Calculated properties

Task: estimate the PBEsol result for Co₅MoTi₆ [Immm].
Answer: lattice parameter along the a axis 4.189 Å, b 5.964 Å and lattice parameter c 12.56 Å

Task: estimate the r²SCAN result for the (0001) surface of Mn3Ga4 [R-3m] (6.5 Å film) (remark: doubtful: the cells may be in different spin or electronic states, so their differences needn't come from the stated change).
Answer: net spin moment 1.5 μB per atom

Q: What does OFR2 give for Zr substituting for Ta in Ta2RuCo5 [Cmmm] (1 in 8) (remark: doubtful: it includes the strain energy of another functional's geometry)?
A: The substitution energy is 0.3 eV.

Q: What does HISS give for Se at the S position in ZnCu₂SiS₂Te₂ [C2] (substitution level 1/8)?
A: The calculated maximum bandgap in the neighbourhood of the Fermi energy is 2.132 eV and the calculated electronic gap between occupied and empty levels is 2.132 eV.

Task: estimate the WC result for an Y₃PSb₂(100) slab [I4/mmm] (d_slab = 10.5 Å) (remark: doubtful).
Answer: mean density of states in a window of roughly ±0.2 eV centred on EF 0.323 states/eV per atom

Task: estimate the PBEsol+DMFT result for AgAu₂Nb [P4/mmm].
Answer: largest long-lived d-shell local moment in the paramagnetic state 0.151 μB, maximum equal-time d-shell moment 1.770 μB and quasiparticle mass renormalization 1.093

Task: estimate the HISS result for RhMn₃La₂P₄ [P4̄m2].
Answer: mean density of states in a window of roughly ±0.4 eV centred on EF 0.426 states/eV per atom

Task: estimate the r²SCAN result for a Ni₂ScGe₃(101) slab [I4/mmm] (d_slab = 7.7 Å).
Answer: mean nearest-neighbour distance 2.388 Å, z_max − z_min of the slab's atomic positions 7.722 Å and shortest interatomic distance 2.242 Å

Task: estimate the r²SCAN result for a BiInRh(110) slab [F4̄3m] (d_slab = 6.8 Å).
Answer: calculated electronic band gap 0.0 eV

Task: estimate the HSE06 result for the (001) surface of NbW2Mo8 [C2/m] (11.9 Å film).
Answer: mean density of states in a window of roughly ±0.2 eV centred on EF 0.492 states/eV per atom

Q: What does HLE16 give for the (11-20) surface of KCuTe [P-6m2] (19.7 Å film)?
A: The E_vac − E_CBM is 2.6 eV.

Q: What does vdW-DF3-opt1 give for a CuScSSe(100) slab [C2/m] (d_slab = 6.2 Å) (remark: doubtful: it includes the strain energy of another functional's geometry)?
A: The γ_surf is 0.5 J/m².